Calculated properties

Within PBEsol ΔSCF on r²SCAN+rVV10 geometries, a surface Hf atom (bonded to 6 O, and to N of the adsorbate; 1.8 Å below the adsorbate-free surface's top heavy atom; one of 2 alike) beside the adsorbed product of the step O-H* + Mo(NtBu)2(NMe2)2 → O-Mo(NtBu)2(NMe2)* + HNMe2 on hydroxylated monoclinic HfO2(-111), with 2.3 terminal OH and 2.3 bridging OH per nm² (coverage 0.76 per nm²) (remark: its lab check passed, but had no case like this; the product may have lower forms; less sure for a transition metal in a compound) is found to have a Hf 4f7/2 core-level shift with respect to the substrate line of 0.01 eV.